DFT results

[optB86b-vdW] Hf2TiSe4Te2 [C2/m], two-dimensional crystal, 2 layers thick: vacuum work function = 5.2 eV
[DFT (r2SCAN)] Y5TaNbO12 [C2]: formation energy = -3.7 eV/atom